tetragonal (P42/nmc) Hf0.5Zr0.5O2 with Ba on 6.25% of the cation sites and compensating vacancies on 3.12% of the O sites, clamped to the polar phase's (111) plane at +2% biaxial strain, in its own lowest orientation, one quasi-random Hf15Zr15Ba2O62 cell by HSE06 on r²SCAN+rVV10 geometries (remark: not checked against measurements; the tetragonal cell is distorted, and is tetragonal only on average) → calculated band-gap energy (counting any defect levels) 5.33 eV
wurtzite-type AlN with lithium substituted on 12.5% and vanadium on 12.5% of the cation sites, fully relaxed, single Al36Li6V6N48 SQS by r²SCAN+rVV10 (remark: the same calculation in HSE06 missed its lab check) → calculated band-gap energy (counting any defect levels) 0.03 eV
wurtzite-type GaN with calcium substituted on 16.7% and tantalum on 8.33% of the cation sites, fully relaxed, single Ga36Ca8Ta4N48 SQS by HSE06 on r²SCAN+rVV10 geometries (remark: this method missed its lab check) → calculated band-gap energy (counting any defect levels) 2.55 eV
perovskite SrTiO3 with 1 Ba for Sr in 4 formula units, (001) film clamped to the lattice of LaNiO3, space group Cmm2 by DD-PBE0 on r²SCAN+rVV10 geometries (remark: not checked against measurements; for one orientation of the dopants) → calculated band-gap energy 3.62 eV
cerium-doped Hf0.5Zr0.5O2, antipolar orthorhombic phase (Pbca), dopant concentration 6.25% of cation sites, Hf15Zr15Ce2O64 SQS supercell, one configuration, matched to the polar phase's (111) plane at -1% biaxial strain, own lowest-energy orientation by HSE06 on r²SCAN+rVV10 geometries (remark: not checked against measurements) → calculated band-gap energy (counting any defect levels) 4.21 eV
3.12 cat.% Al + 3.12 cat.% Ga co-doped tetragonal Hf0.5Zr0.5O2 (P42/nmc) with compensating O vacancies on 1.56% of O sites, fully relaxed, single Hf15Zr15AlGaO63 SQS by HSE06 on r²SCAN+rVV10 geometries (remark: not checked against measurements) → calculated band-gap energy (counting any defect levels) 5.80 eV
O-deficient, Ba-doped monoclinic ZrO2 (P21/c), 3.12% of cation sites holding Ba and 1.56% of O sites empty for charge neutrality, fully relaxed, single Zr31BaO63 SQS by hybrid DFT (HSE06) (remark: not checked against measurements) → calculated band-gap energy (counting any defect levels) 5.28 eV
monoclinic (P21/c) ZrO2 with Y on 12.5% of the cation sites and compensating vacancies on 3.12% of the O sites, stress-free, one quasi-random Zr28Y4O62 cell by hybrid DFT (HSE06) (remark: not checked against measurements) → calculated band-gap energy (counting any defect levels) 5.13 eV
ZrO2 (polar orthorhombic, No. 29) doped with Al and Ta on 6.25% and 6.25% of the cation sites respectively, fully relaxed at zero stress, one Zr28Al2Ta2O64 special quasirandom structure, uniform switching path that exchanges the polar and spacer layers by HSE06 on r²SCAN+rVV10 geometries (remark: the band's highest image may be no saddle; another path to the same state is lower) → calculated band-gap energy (at the transition state) 5.66 eV
tetragonal (P42/nmc) Hf0.5Zr0.5O2 with Y on 12.5% of the cation sites and compensating vacancies on 3.12% of the O sites, stress-free, one quasi-random Hf14Zr14Y4O62 cell by DFT (r2SCAN) (remark: not checked against measurements) → calculated band-gap energy (counting any defect levels) 4.46 eV
Pca2_1 HfO2 with 12.5 cat.% Al filling consecutive cation layers one by one along the a axis and compensating V_O on 3.12% of O sites, mechanically free Hf28Al4O62 cell, single-domain switching, spacer layers turning polar and polar layers nonpolar by HSE06 on r²SCAN+rVV10 geometries → calculated band-gap energy (at the transition state) 5.84 eV
silicon-doped tetragonal-phase Hf0.5Zr0.5O2 (P42/nmc), doping level 6.25% of cation sites, Hf15Zr15Si2O64 SQS supercell, one configuration, matched to the polar phase's (001) plane at -1% biaxial strain, own lowest-energy orientation by r²SCAN+rVV10 (remark: not checked against measurements; the tetragonal cell is distorted, and is tetragonal only on average) → calculated band-gap energy (counting any defect levels) 4.72 eV